Calculated properties

monoclinic hafnium oxide (P2<sub>1</sub>/c), interstitial rhodium atom, total magnetization (μB): 0 for q = +1, 1 for q = 0 | DD-r2SCAN (remark: one charge is never the lowest (negative U); the host also self-traps holes; such barriers missed their lab check, and real ones can be far lower) | classical hole capture barrier at charge 0 from the configuration coordinate diagram 2.05 eV | Marcus barrier for hole capture in charge state 0 1.69 eV
formation of Rh(CH<sub>2</sub>CHCH<sub>2</sub>)(SiH<sub>3</sub>)<sub>2</sub>(CO) from Rh(CH<sub>2</sub>CHCH<sub>2</sub>)(CO) and Si<sub>2</sub>H<sub>6</sub> by gas-phase oxidative addition | ωB97M-V//ωB97X-D3(BJ) (remark: this method missed its lab check on transition metals' reaction enthalpies; the bond is only partly broken in the product) | reaction enthalpy ΔH<sub>r</sub> (298 K) -178.1 kJ/mol | reaction free energy ΔG at 100 °C and 1 bar -114.4 kJ/mol | reaction free energy ΔG at 200 °C and 1 bar -96.9 kJ/mol | reaction free energy ΔG at 300 °C and 1 bar -79.6 kJ/mol | reaction free energy ΔG at 400 °C and 1 bar -62.3 kJ/mol
Al(N(CH<sub>3</sub>)<sub>2</sub>)3* decomposition to Al(N(CH<sub>3</sub>)<sub>2</sub>)2* and N(CH<sub>3</sub>)<sub>2</sub>* on the Al/Co-terminated (110) surface of CoAl | r2SCAN+rVV10//rev-vdW-DF2 (remark: this method puts whole depositions too far uphill; the slab's lower magnetic state isn't used) | reaction energy at infinite separation of the adsorbed species -0.20 eV
reaction of adsorbed MoO(NH)(OH) to form adsorbed MoO(H<sub>2</sub>O)N at the molybdenum/nitrogen-terminated (001) face of beta-phase Mo<sub>2</sub>N | RPBE//rev-vdW-DF2 | intrinsic activation energy of the surface step, from the adsorbed reactant 1.42 eV
hydrogen-occupied oxygen vacancy (one H) in a-In-Ga-Zn-O, metal atomic ratio In:Ga:Zn = 5:1:6, average over sites | HISS (remark: a learned potential made the glass; not checked against measurements; leaves out levels buried in the valence band, so may be too shallow; some of its traps are shallow in r2SCAN, and may ionise in a larger cell) | occupied defect-state KS energy minus CBM energy, charge -1 -1.03 eV
amorphous indium gallium zinc oxide with an atomic ratio of In:Ga:Zn = 2:1:3, O atom (bonded to 1 In, 1 Ga and 2 Zn; 3.19 Å from the defect) at an O vacancy holding one H (charge +1; as H on metal; the missing O was bonded to 1 In, 1 Ga and 2 Zn; nearest metals Ga at 1.8 Å, Zn at 2.0 Å, Zn at 2.4 Å, In at 2.6 Å and Zn at 3.5 Å) | LAK on r2SCAN geometries (remark: such values missed their lab check; a learned potential made the glass) | ¹⁷O quadrupole coupling constant (C_Q) -2.99 MHz
amorphous InGaZnO<sub>4</sub> (a-InGaZnO<sub>4</sub>), O atom (bonded to 2 In and 2 Ga; 3.06 Å from the defect) at an O vacancy (charge 0; the missing O was bonded to 1 In, 1 Ga and 1 Zn; nearest metals In at 1.4 Å, Ga at 1.6 Å, Zn at 2.3 Å, Zn at 2.8 Å and Zn at 3.0 Å) | r²SCAN (remark: such values missed their lab check; a learned potential made the glass) | ¹⁷O quadrupole coupling constant (C_Q) -1.90 MHz | asymmetry parameter of the nuclear quadrupole interaction 0.58
charge-compensated Y/Ge co-doped polar orthorhombic ZrO<sub>2</sub> (Pca2_1) with Y on 6.25% and Ge on 3.12% of cation sites and vacancies on 1.56% of O sites, zero pressure, one Zr<sub>29</sub>Y<sub>2</sub>GeO<sub>63</sub> SQS | r2SCAN+rVV10 (remark: not checked against measurements) | unit-cell parameter a 5.269 Å | b 5.079 Å | lattice parameter c 5.107 Å